vacant O site with 2 additional H near the a-SiO2/a-InGaZnO4 interface (model #2), 1.7 Å from interface 1 on the amorphous SiO2 side by HSE06 (remark: one site in one model; includes a wider rearrangement of the stack; the passivant doesn't stay bonded at the defect; an unsure charge correction; its depth differs with its charge; not checked against measurements) → ΔE of the passivation reaction with H2 molecules as reference, EF = midgap of a-InGaZnO4 (ΔE < 0 exothermic) -4.16 eV